First-principles data

At the r2SCAN meta-GGA level, La6AgAl (I4/mmm) shows a C11 of 67.7 GPa, a C12 of 19.4 GPa, a C13 of 28.6 GPa, a C33 of 51.6 GPa, a C44 of 22.8 GPa and a C66 of 14.7 GPa.